SnGeBi₃SbTe₈ in No. 8 | PET-MAD-S 1.6 (machine-learned potential) (remark: doubtful: it includes the strain energy of another functional's geometry) | energy of mixing from SnGeBi4Te8 and SnGeSb4Te8 in the Cm structure 0.479 meV/atom